SiSeS in Ima2, at 300 K
functional: r2SCAN+rVV10
frequency below which phonons contribute 50% of κ_L in 100 nm grains: 80 cm^-1
frequency below which phonons contribute 90% of κ_L in 100 nm grains: 256 cm^-1

ZnIn₂CrO₆ in P1, at 300 K
functional: r2SCAN+U
frequency below which phonons contribute 50% of κ_L in 100 nm grains: 74 cm^-1
frequency below which phonons contribute 90% of κ_L in 100 nm grains: 182 cm^-1

CrSnIrO₆ in P4₂nm, at 600 K
functional: r2SCAN+U
frequency below which phonons contribute 50% of κ_L in 100 nm grains: 101 cm^-1
frequency below which phonons contribute 90% of κ_L in 100 nm grains: 220 cm^-1

FeAu₃O₆ in C2/m, at 300 K
functional: r2SCAN+U
frequency below which phonons contribute 50% of κ_L in 100 nm grains: 85 cm^-1
frequency below which phonons contribute 90% of κ_L in 100 nm grains: 174 cm^-1

CuPtWO6 in Pc, at 600 K
functional: r²SCAN
frequency below which phonons contribute 50% of κ_L in 100 nm grains: 79 cm^-1
frequency below which phonons contribute 90% of κ_L in 100 nm grains: 201 cm^-1

NiCoGeO₄ in Imma, at 600 K
functional: r2SCAN+U
frequency below which phonons contribute 50% of κ_L in 100 nm grains: 113 cm^-1
frequency below which phonons contribute 90% of κ_L in 100 nm grains: 232 cm^-1

Ni₂Ge₃O₈ in C2/m, at 600 K
functional: r2SCAN+U
frequency below which phonons contribute 50% of κ_L in 100 nm grains: 92 cm^-1
frequency below which phonons contribute 90% of κ_L in 100 nm grains: 273 cm^-1

ZnMn₂O₆ in P3̄1m, at 600 K
functional: r2SCAN+U
frequency below which phonons contribute 50% of κ_L in 100 nm grains: 100 cm^-1
frequency below which phonons contribute 90% of κ_L in 100 nm grains: 326 cm^-1